Pd1 Rb2 S1 Se1 [C2/m], C2/m order with 50% unlike pairs | PET-MAD-S 1.6 (machine-learned potential) | formation energy: -1.1 eV/atom